revPBE+D3 predicts that B2 HoRh (remark: 4f moments left out) has a spin moment of Rh of 0.00 μB.

AM05 predicts that cubic HfRh in Pm-3m has a spin moment of Rh of 0.00 μB.

DFT-HSE06 predicts that orthorhombic Rh2Si in Pnma has a spin moment of Rh of 0.00 μB.

r²SCAN0 predicts that L21 Rh2MnSn has a spin moment of Rh of 0.54 μB and a spin moment of Mn of 4.27 μB.